DFT results

pseudomorphic Rh on clean W-terminated WC(0001)
functional: RPBE
remark: the same calculation in r2SCAN+rVV10 missed its lab check on wetting
ΔE per atom for adding monolayer 1 from unstrained bulk metal (< 0 for wetting): -1.00 eV
formation energy per atom of monolayer 2 relative to the unstrained bulk metal: 0.44 eV
formation energy per atom of monolayer 3 relative to the unstrained bulk metal: 0.17 eV
Δγ for the first monolayer, bulk-metal reference: -2.18 J/m2
energy released per atom on forming the first monolayer from free gas-phase atoms (positive if exothermic): 5.98 eV

Nb grown pseudomorphically on Mg(0001)
functional: RPBE
remark: the same calculation in r2SCAN+rVV10 missed its lab check on wetting
ΔE per atom for adding monolayer 1 from unstrained bulk metal (< 0 for wetting): 1.69 eV
formation energy per atom of monolayer 2 relative to the unstrained bulk metal: -0.32 eV
formation energy per atom of monolayer 3 relative to the unstrained bulk metal: 0.24 eV
Δγ for the first monolayer, bulk-metal reference: 3.01 J/m2
energy released per atom on forming the first monolayer from free gas-phase atoms (positive if exothermic): 4.69 eV
energy cost per atom of placing the first monolayer in the second layer, with the substrate's top layer above it: -0.66 eV

pseudomorphic Pb on a MoS₂ monolayer
functional: DFT (PBEsol)
remark: the same calculation in r2SCAN+rVV10 missed its lab check on wetting
ΔE per atom for adding monolayer 1 from unstrained bulk metal (< 0 for wetting): 0.56 eV
formation energy per atom of monolayer 2 relative to the unstrained bulk metal: 0.13 eV
formation energy per atom of monolayer 3 relative to the unstrained bulk metal: 0.22 eV
Δγ for the first monolayer, bulk-metal reference: 1.04 J/m2

epitaxial Fe film lattice-matched in plane to the bare TiN(100) substrate
functional: r²SCAN+rVV10
remark: this method missed its lab check on wetting
ΔE per atom for adding monolayer 1 from unstrained bulk metal (< 0 for wetting): 1.26 eV
formation energy per atom of monolayer 2 relative to the unstrained bulk metal: -0.51 eV
formation energy per atom of monolayer 3 relative to the unstrained bulk metal: 0.11 eV
Δγ for the first monolayer, bulk-metal reference: 2.26 J/m2
energy released per atom on forming the first monolayer from free gas-phase atoms (positive if exothermic): 3.63 eV

Rh grown pseudomorphically on Ru(0001)
functional: DFT (PBEsol)
remark: the same calculation in r2SCAN+rVV10 missed its lab check on wetting
ΔE per atom for adding monolayer 1 from unstrained bulk metal (< 0 for wetting): -0.30 eV
formation energy per atom of monolayer 2 relative to the unstrained bulk metal: 0.07 eV
formation energy per atom of monolayer 3 relative to the unstrained bulk metal: 0.04 eV
Δγ for the first monolayer, bulk-metal reference: -0.76 J/m2
energy released per atom on forming the first monolayer from free gas-phase atoms (positive if exothermic): 6.97 eV
energy cost per atom of placing the first monolayer in the second layer, with the substrate's top layer above it: 0.44 eV

pseudomorphic Ni on W(110)
functional: DFT (PBEsol)
remark: the same calculation in r2SCAN+rVV10 missed its lab check on wetting
ΔE per atom for adding monolayer 1 from unstrained bulk metal (< 0 for wetting): -0.40 eV
formation energy per atom of monolayer 2 relative to the unstrained bulk metal: 0.51 eV
formation energy per atom of monolayer 3 relative to the unstrained bulk metal: 0.35 eV
Δγ for the first monolayer, bulk-metal reference: -0.91 J/m2
energy released per atom on forming the first monolayer from free gas-phase atoms (positive if exothermic): 5.86 eV
energy cost per atom of placing the first monolayer in the second layer, with the substrate's top layer above it: 0.90 eV

pseudomorphic Hf/TiN(111) with 1.0 ML of O substituting for the next N layer
functional: DFT (PBEsol)
remark: the same calculation in r2SCAN+rVV10 missed its lab check on wetting; an idealized termination
ΔE per atom for adding monolayer 1 from unstrained bulk metal (< 0 for wetting): 0.65 eV
formation energy per atom of monolayer 2 relative to the unstrained bulk metal: -0.22 eV
formation energy per atom of monolayer 3 relative to the unstrained bulk metal: 0.14 eV
Δγ for the first monolayer, bulk-metal reference: 1.35 J/m2
energy released per atom on forming the first monolayer from free gas-phase atoms (positive if exothermic): 6.41 eV

Zn grown pseudomorphically on Os(0001)
functional: DFT (PBEsol)
remark: the same calculation in r2SCAN+rVV10 missed its lab check on wetting
ΔE per atom for adding monolayer 1 from unstrained bulk metal (< 0 for wetting): -0.81 eV
formation energy per atom of monolayer 2 relative to the unstrained bulk metal: -0.13 eV
formation energy per atom of monolayer 3 relative to the unstrained bulk metal: -0.05 eV
Δγ for the first monolayer, bulk-metal reference: -2.02 J/m2
energy released per atom on forming the first monolayer from free gas-phase atoms (positive if exothermic): 2.39 eV
energy cost per atom of placing the first monolayer in the second layer, with the substrate's top layer above it: 1.29 eV

pseudomorphic Ag on W(100)
functional: rev-vdW-DF2
remark: the same calculation in r2SCAN+rVV10 missed its lab check on wetting
ΔE per atom for adding monolayer 1 from unstrained bulk metal (< 0 for wetting): -0.57 eV
formation energy per atom of monolayer 2 relative to the unstrained bulk metal: -0.06 eV
formation energy per atom of monolayer 3 relative to the unstrained bulk metal: 0.02 eV
Δγ for the first monolayer, bulk-metal reference: -0.90 J/m2
energy released per atom on forming the first monolayer from free gas-phase atoms (positive if exothermic): 3.33 eV
energy cost per atom of placing the first monolayer in the second layer, with the substrate's top layer above it: 3.19 eV

Fe grown pseudomorphically on Ir(111)
functional: rev-vdW-DF2
remark: the same calculation in r2SCAN+rVV10 missed its lab check on wetting
ΔE per atom for adding monolayer 1 from unstrained bulk metal (< 0 for wetting): 0.11 eV
Δγ for the first monolayer, bulk-metal reference: 0.26 J/m2
energy released per atom on forming the first monolayer from free gas-phase atoms (positive if exothermic): 4.93 eV
energy cost per atom of placing the first monolayer in the second layer, with the substrate's top layer above it: -0.38 eV

pseudomorphic Cu on Rh(100)
functional: DFT (PBEsol)
remark: the same calculation in r2SCAN+rVV10 missed its lab check on wetting
ΔE per atom for adding monolayer 1 from unstrained bulk metal (< 0 for wetting): -0.33 eV
formation energy per atom of monolayer 2 relative to the unstrained bulk metal: 0.02 eV
formation energy per atom of monolayer 3 relative to the unstrained bulk metal: 0.00 eV
Δγ for the first monolayer, bulk-metal reference: -0.74 J/m2
energy released per atom on forming the first monolayer from free gas-phase atoms (positive if exothermic): 4.41 eV
energy cost per atom of placing the first monolayer in the second layer, with the substrate's top layer above it: 0.67 eV

pseudomorphic Ag on Au(110)
functional: r²SCAN+rVV10
remark: this method missed its lab check on wetting
ΔE per atom for adding monolayer 1 from unstrained bulk metal (< 0 for wetting): -0.16 eV
formation energy per atom of monolayer 2 relative to the unstrained bulk metal: 0.03 eV
formation energy per atom of monolayer 3 relative to the unstrained bulk metal: -0.05 eV
Δγ for the first monolayer, bulk-metal reference: -0.22 J/m2
energy released per atom on forming the first monolayer from free gas-phase atoms (positive if exothermic): 3.33 eV
energy cost per atom of placing the first monolayer in the second layer, with the substrate's top layer above it: -0.01 eV

Pt grown pseudomorphically on Mg(0001)
functional: DFT (PBEsol)
remark: the same calculation in r2SCAN+rVV10 missed its lab check on wetting
ΔE per atom for adding monolayer 1 from unstrained bulk metal (< 0 for wetting): 0.16 eV
formation energy per atom of monolayer 2 relative to the unstrained bulk metal: 1.01 eV
formation energy per atom of monolayer 3 relative to the unstrained bulk metal: 0.18 eV
Δγ for the first monolayer, bulk-metal reference: 0.30 J/m2
energy cost per atom of placing the first monolayer in the second layer, with the substrate's top layer above it: -1.10 eV

pseudomorphic Ru on TiN(111), with a full layer of O in the places of the next N
functional: r²SCAN+rVV10
remark: this method missed its lab check on wetting; an idealized termination
ΔE per atom for adding monolayer 1 from unstrained bulk metal (< 0 for wetting): 2.78 eV
formation energy per atom of monolayer 2 relative to the unstrained bulk metal: -0.01 eV
formation energy per atom of monolayer 3 relative to the unstrained bulk metal: 0.34 eV
Δγ for the first monolayer, bulk-metal reference: 5.77 J/m2
energy released per atom on forming the first monolayer from free gas-phase atoms (positive if exothermic): 3.89 eV

Nb grown pseudomorphically on Ir(110)
functional: rev-vdW-DF2
remark: the same calculation in r2SCAN+rVV10 missed its lab check on wetting
ΔE per atom for adding monolayer 1 from unstrained bulk metal (< 0 for wetting): -1.06 eV
formation energy per atom of monolayer 2 relative to the unstrained bulk metal: 0.29 eV
formation energy per atom of monolayer 3 relative to the unstrained bulk metal: 0.14 eV
Δγ for the first monolayer, bulk-metal reference: -1.62 J/m2
energy cost per atom of placing the first monolayer in the second layer, with the substrate's top layer above it: -0.49 eV

pseudomorphic Al on a WS₂ monolayer
functional: rev-vdW-DF2
remark: the same calculation in r2SCAN+rVV10 missed its lab check on wetting
ΔE per atom for adding monolayer 1 from unstrained bulk metal (< 0 for wetting): 0.94 eV
formation energy per atom of monolayer 2 relative to the unstrained bulk metal: 0.21 eV
formation energy per atom of monolayer 3 relative to the unstrained bulk metal: 0.05 eV
Δγ for the first monolayer, bulk-metal reference: 1.72 J/m2
energy released per atom on forming the first monolayer from free gas-phase atoms (positive if exothermic): 2.41 eV

Re grown pseudomorphically on Mg(0001)
functional: rev-vdW-DF2
remark: the same calculation in r2SCAN+rVV10 missed its lab check on wetting
ΔE per atom for adding monolayer 1 from unstrained bulk metal (< 0 for wetting): 3.16 eV
formation energy per atom of monolayer 2 relative to the unstrained bulk metal: -0.35 eV
formation energy per atom of monolayer 3 relative to the unstrained bulk metal: 0.93 eV
Δγ for the first monolayer, bulk-metal reference: 5.74 J/m2
energy released per atom on forming the first monolayer from free gas-phase atoms (positive if exothermic): 4.93 eV
energy cost per atom of placing the first monolayer in the second layer, with the substrate's top layer above it: -1.24 eV

Nb grown pseudomorphically on Ti(0001)
functional: rev-vdW-DF2
remark: the same calculation in r2SCAN+rVV10 missed its lab check on wetting; the slab's magnetism may be an artefact
ΔE per atom for adding monolayer 1 from unstrained bulk metal (< 0 for wetting): 0.23 eV
formation energy per atom of monolayer 2 relative to the unstrained bulk metal: 0.12 eV
formation energy per atom of monolayer 3 relative to the unstrained bulk metal: 0.13 eV
Δγ for the first monolayer, bulk-metal reference: 0.50 J/m2
energy cost per atom of placing the first monolayer in the second layer, with the substrate's top layer above it: -0.07 eV

pseudomorphic Ta on Fe(100)
functional: DFT (PBEsol)
remark: the same calculation in r2SCAN+rVV10 missed its lab check on wetting
ΔE per atom for adding monolayer 1 from unstrained bulk metal (< 0 for wetting): -0.05 eV
formation energy per atom of monolayer 2 relative to the unstrained bulk metal: 0.09 eV
formation energy per atom of monolayer 3 relative to the unstrained bulk metal: 0.18 eV
Δγ for the first monolayer, bulk-metal reference: -0.11 J/m2
energy released per atom on forming the first monolayer from free gas-phase atoms (positive if exothermic): 8.98 eV
energy cost per atom of placing the first monolayer in the second layer, with the substrate's top layer above it: 0.09 eV

Fe grown pseudomorphically on Rh(100)
functional: r²SCAN+rVV10
remark: this method missed its lab check on wetting
ΔE per atom for adding monolayer 1 from unstrained bulk metal (< 0 for wetting): -0.11 eV
formation energy per atom of monolayer 2 relative to the unstrained bulk metal: 0.03 eV
formation energy per atom of monolayer 3 relative to the unstrained bulk metal: -0.03 eV
Δγ for the first monolayer, bulk-metal reference: -0.24 J/m2
energy released per atom on forming the first monolayer from free gas-phase atoms (positive if exothermic): 4.99 eV
energy cost per atom of placing the first monolayer in the second layer, with the substrate's top layer above it: -0.26 eV

epitaxial Co film lattice-matched in plane to the bare TiN(100) substrate
functional: DFT (PBEsol)
remark: the same calculation in r2SCAN+rVV10 missed its lab check on wetting
ΔE per atom for adding monolayer 1 from unstrained bulk metal (< 0 for wetting): 1.56 eV
formation energy per atom of monolayer 2 relative to the unstrained bulk metal: -0.25 eV
formation energy per atom of monolayer 3 relative to the unstrained bulk metal: 0.17 eV
Δγ for the first monolayer, bulk-metal reference: 2.79 J/m2
energy released per atom on forming the first monolayer from free gas-phase atoms (positive if exothermic): 4.26 eV

Cu grown pseudomorphically on Ru(0001)
functional: RPBE
remark: the same calculation in r2SCAN+rVV10 missed its lab check on wetting
ΔE per atom for adding monolayer 1 from unstrained bulk metal (< 0 for wetting): -0.24 eV
formation energy per atom of monolayer 2 relative to the unstrained bulk metal: 0.01 eV
formation energy per atom of monolayer 3 relative to the unstrained bulk metal: 0.04 eV
Δγ for the first monolayer, bulk-metal reference: -0.60 J/m2
energy released per atom on forming the first monolayer from free gas-phase atoms (positive if exothermic): 3.28 eV
energy cost per atom of placing the first monolayer in the second layer, with the substrate's top layer above it: 0.92 eV

Ru grown pseudomorphically on Co(0001)
functional: r²SCAN+rVV10
remark: this method missed its lab check on wetting
ΔE per atom for adding monolayer 1 from unstrained bulk metal (< 0 for wetting): 0.72 eV
Δγ for the first monolayer, bulk-metal reference: 2.20 J/m2
energy released per atom on forming the first monolayer from free gas-phase atoms (positive if exothermic): 5.95 eV
energy cost per atom of placing the first monolayer in the second layer, with the substrate's top layer above it: 0.17 eV

Zn grown pseudomorphically on V(100)
functional: DFT (PBEsol)
remark: the same calculation in r2SCAN+rVV10 missed its lab check on wetting
ΔE per atom for adding monolayer 1 from unstrained bulk metal (< 0 for wetting): -0.68 eV
formation energy per atom of monolayer 2 relative to the unstrained bulk metal: -0.08 eV
formation energy per atom of monolayer 3 relative to the unstrained bulk metal: 0.07 eV
Δγ for the first monolayer, bulk-metal reference: -1.24 J/m2
energy released per atom on forming the first monolayer from free gas-phase atoms (positive if exothermic): 2.26 eV
energy cost per atom of placing the first monolayer in the second layer, with the substrate's top layer above it: 1.29 eV

Co grown pseudomorphically on Ag(111)
functional: rev-vdW-DF2
remark: the same calculation in r2SCAN+rVV10 missed its lab check on wetting
ΔE per atom for adding monolayer 1 from unstrained bulk metal (< 0 for wetting): 1.52 eV
formation energy per atom of monolayer 2 relative to the unstrained bulk metal: 0.11 eV
formation energy per atom of monolayer 3 relative to the unstrained bulk metal: 0.48 eV
Δγ for the first monolayer, bulk-metal reference: 3.32 J/m2
energy released per atom on forming the first monolayer from free gas-phase atoms (positive if exothermic): 3.65 eV
energy cost per atom of placing the first monolayer in the second layer, with the substrate's top layer above it: -0.41 eV

V grown pseudomorphically on Ir(110)
functional: DFT (PBEsol)
remark: the same calculation in r2SCAN+rVV10 missed its lab check on wetting
ΔE per atom for adding monolayer 1 from unstrained bulk metal (< 0 for wetting): -1.11 eV
formation energy per atom of monolayer 2 relative to the unstrained bulk metal: 0.35 eV
formation energy per atom of monolayer 3 relative to the unstrained bulk metal: -0.24 eV
Δγ for the first monolayer, bulk-metal reference: -1.71 J/m2
energy cost per atom of placing the first monolayer in the second layer, with the substrate's top layer above it: -0.18 eV

Mo grown pseudomorphically on Ir(100)
functional: rev-vdW-DF2
remark: the same calculation in r2SCAN+rVV10 missed its lab check on wetting
ΔE per atom for adding monolayer 1 from unstrained bulk metal (< 0 for wetting): -0.01 eV
formation energy per atom of monolayer 2 relative to the unstrained bulk metal: 0.04 eV
formation energy per atom of monolayer 3 relative to the unstrained bulk metal: 0.42 eV
Δγ for the first monolayer, bulk-metal reference: -0.03 J/m2
energy released per atom on forming the first monolayer from free gas-phase atoms (positive if exothermic): 6.77 eV
energy cost per atom of placing the first monolayer in the second layer, with the substrate's top layer above it: -0.86 eV

pseudomorphic Cu film on fcc Co(110)
functional: r²SCAN+rVV10
remark: this method missed its lab check on wetting
ΔE per atom for adding monolayer 1 from unstrained bulk metal (< 0 for wetting): -0.11 eV
formation energy per atom of monolayer 2 relative to the unstrained bulk metal: -0.08 eV
formation energy per atom of monolayer 3 relative to the unstrained bulk metal: -0.01 eV
Δγ for the first monolayer, bulk-metal reference: -0.21 J/m2
energy released per atom on forming the first monolayer from free gas-phase atoms (positive if exothermic): 4.25 eV
energy cost per atom of placing the first monolayer in the second layer, with the substrate's top layer above it: 0.50 eV

pseudomorphic Pd on Au(110)
functional: r²SCAN+rVV10
remark: this method missed its lab check on wetting; this method wrongly makes the bulk metal magnetic
ΔE per atom for adding monolayer 1 from unstrained bulk metal (< 0 for wetting): 0.15 eV
formation energy per atom of monolayer 2 relative to the unstrained bulk metal: 0.27 eV
formation energy per atom of monolayer 3 relative to the unstrained bulk metal: 0.02 eV
Δγ for the first monolayer, bulk-metal reference: 0.20 J/m2

Ti grown pseudomorphically on Hf(0001)
functional: r²SCAN+rVV10
remark: this method missed its lab check on wetting; the slab's magnetism may be an artefact
ΔE per atom for adding monolayer 1 from unstrained bulk metal (< 0 for wetting): 0.08 eV
formation energy per atom of monolayer 2 relative to the unstrained bulk metal: 0.12 eV
formation energy per atom of monolayer 3 relative to the unstrained bulk metal: 0.16 eV
Δγ for the first monolayer, bulk-metal reference: 0.15 J/m2
energy released per atom on forming the first monolayer from free gas-phase atoms (positive if exothermic): 4.79 eV
energy cost per atom of placing the first monolayer in the second layer, with the substrate's top layer above it: 0.05 eV

Rh grown pseudomorphically on Al(100)
functional: DFT (PBEsol)
remark: the same calculation in r2SCAN+rVV10 missed its lab check on wetting
ΔE per atom for adding monolayer 1 from unstrained bulk metal (< 0 for wetting): -0.50 eV
formation energy per atom of monolayer 2 relative to the unstrained bulk metal: 0.61 eV
formation energy per atom of monolayer 3 relative to the unstrained bulk metal: -0.03 eV
Δγ for the first monolayer, bulk-metal reference: -0.99 J/m2
energy released per atom on forming the first monolayer from free gas-phase atoms (positive if exothermic): 7.18 eV
energy cost per atom of placing the first monolayer in the second layer, with the substrate's top layer above it: -1.34 eV

Re grown pseudomorphically on Au(110)
functional: rev-vdW-DF2
remark: the same calculation in r2SCAN+rVV10 missed its lab check on wetting; includes a change of the substrate itself; a form with a torn or sheared substrate is lower
ΔE per atom for adding monolayer 1 from unstrained bulk metal (< 0 for wetting): 3.07 eV
formation energy per atom of monolayer 2 relative to the unstrained bulk metal: -0.30 eV
Δγ for the first monolayer, bulk-metal reference: 4.08 J/m2
energy released per atom on forming the first monolayer from free gas-phase atoms (positive if exothermic): 5.01 eV
energy cost per atom of placing the first monolayer in the second layer, with the substrate's top layer above it: -0.87 eV